DFT results

r2SCAN + T-matrix and Boltzmann transport gives Bi on In's site in zinc-blende InP (F-43m) (neutral, 1e20 defects/cm³, 300 K, relaxation-time approximation) (remark: this method missed its lab check) a phonon frequency (below which 50% of the heat is carried) of 1.2 THz and a phonon mean free path (below which 50% of the heat is carried) of 160 nm.